{"compound": "α-cristobalite SiO2(101) with 4.9 single silanols per nm²", "system": "loss peak (mostly the O-H stretch of OH bonded to Zr; the higher in wavenumber of 2 such) in the infrared difference spectrum (after less before, reacting groups only, field normal to the surface, 20 cm-1 line width) of the step Zr-O-H* + Hf(NMe2)4 → Zr-O-Hf(NMe2)3* + HNMe2 (earlier: ZrCl4 binds at O-H and loses Cl as HCl, then H2O replaces the grafted group's Cl with OH, releasing HCl (three times)), 1.6 nm² cell", "method": "r2SCAN+rVV10", "remark": "such values missed their lab check in r2SCAN+rVV10; the product may have lower forms", "vibrational frequency in the harmonic approximation [cm-1]": 3917}
{"compound": "clean Mo(110)", "system": "loss peak (mostly the C-H stretch of CH3 bonded to Mo and Si; the lower in wavenumber of 2 such) in the infrared difference spectrum (after less before, reacting groups only, field normal to the surface, 20 cm-1 line width) of the step F* + SiMe3* → SiMe3F (earlier: SiMe3F dissociates at its bond to F), 1.1 nm² supercell", "method": "r2SCAN+rVV10", "remark": "such values missed their lab check in r2SCAN+rVV10; the product may have lower forms", "vibrational frequency in the harmonic approximation [cm-1]": 2672}
{"compound": "β-Si3N4(0001) with NH2 and NH coverages of 6.0 and 6.0 nm⁻²", "system": "gain peak (mostly the antisymmetric C-H stretch of CH3 bonded to N) in the infrared difference spectrum (after less before, reacting groups only, field normal to the surface, 20 cm-1 line width) of the step N-H* + Mo(NtBu)2(NMe2)2 → N-Mo(NtBu)2(NMe2)* + HNMe2, 1.5 nm² supercell", "method": "r2SCAN+rVV10", "remark": "such values missed their lab check in r2SCAN+rVV10; the product may have lower forms", "vibrational frequency in the harmonic approximation [cm-1]": 2982}
{"compound": "amorphous HfO2 surface with 6.7 OH groups per nm²", "system": "band of the antisymmetric Hf-O stretch of OH bonded to two Hf (mixed with the bend of OH bonded to two Hf; the higher in wavenumber of 2 such; one mode per cell) at the reacting site before the step O-HfCl3* + H2O → O-HfCl2(OH)* + HCl (earlier: HfCl4 binds at O-H and loses Cl as HCl), 1.2 nm² supercell", "method": "rev-vdW-DF2", "remark": "such values missed their lab check in r2SCAN+rVV10; one small patch, and a learned potential made the glass; less sure, as it couples to atoms that were held", "vibrational frequency in the harmonic approximation [cm-1]": 604}
{"compound": "otherwise hydrogen-saturated 2×1 silicon (001) surface", "system": "band of the Ge-Si stretch of SiH3 bonded to Ge (mixed with the motion of the slab's own bonds; one mode per cell) at the reacting site after the step SiH3CH3(g) → SiH3* + CH3* (at the two atoms of one dimer (bare Si and bare Ge)), 2.4 nm² supercell", "method": "DFT-PBEsol", "remark": "the product may have lower forms; less sure, as it couples to atoms that were held", "vibrational frequency in the harmonic approximation [cm-1]": 347}
{"compound": "Ru(0001) covered by a quarter monolayer of hcp-hollow O in a (2×2) structure", "system": "band of the umbrella of CH3 bonded to Ru (one mode per cell) at the reacting site after the step InMe3 → InMe2* + Me*, 1.0 nm² supercell", "method": "r2SCAN+rVV10", "remark": "such values missed their lab check in r2SCAN+rVV10; the product may have lower forms", "vibrational frequency in the harmonic approximation [cm-1]": 1086, "harmonic frequency ω of the deuterated analog (D for H) [cm-1]": 835}
{"compound": "amorphous InGaZnO4 surface with 6.9 OH groups per nm²", "system": "band of the O-H stretch of hydrogen-bonded OH bonded to Al and In (one mode per cell) at the reacting site before the step O-H* + O-AlCl2* → (O)2AlCl* + HCl (earlier: AlCl3 monomer binds at O-H and loses Cl as HCl), 1.2 nm² supercell", "method": "DFT-PBEsol", "remark": "such values missed their lab check in r2SCAN+rVV10; one small patch, and a learned potential made the glass; other bonds also changed, which the equation doesn't show", "vibrational frequency in the harmonic approximation [cm-1]": 2655}